{"formula": "BaSr2CaZr2Ti2O12", "sg": "#160", "xc": "DFT (r2SCAN)", "remark": "doubtful: the cell and its end members may not have kept one structure", "formation energy referenced to the R3m phases of BaSr3Zr2Ti2O12 and BaCa3Zr2Ti2O12 [meV atom⁻¹]": 0.861}